Simulation summary

1. (001)-oriented monoclinic HfO2 between (001)-oriented TaN electrodes, Ta atom (bonded to 6 N at 2.13 to 2.37 Å; 4.3 Å into the electrode from the electrode's outer plane) in a stack: PBEsol ΔSCF on r²SCAN geometries (remark: atoms' shifts narrowly missed their lab check; one small model of the interface; the stack has a lower, rebuilt form) Ta 4f binding energy relative to gas-phase TaF5 (solid referenced to the Fermi level, gas to the vacuum level) -11.26 eV, Ta 4f core-level shift relative to the mean binding energy inside the electrode 0.24 eV, initial-state (IS) term of the Ta 4f core-level shift (CLS) with the mean line inside the electrode set to zero 0.15 eV, final-state component of the Ta 4f CLS (vs. mean line in the electrode interior) 0.09 eV